DFT results

When Cu2MgSnS4 [P-3m1] is calculated with GGA-PBE, the density is 3.545 g/cm³, the mean distance to the nearest neighbour is 2.248 Å, the lattice constant a is 3.923 Å, the lattice constant c is 14.00 Å and the mean distance from the Sn site to its 6 nearest neighbours is 2.692 Å.
When LiMg intermetallic [P-6m2] (lattice fixed to that of LiCd) is calculated with GGA-PBEsol, the density of states within about 0.2 eV of the Fermi level is 0.484 states/eV per atom and the mean Fermi velocity is 8.205 10⁵ m/s.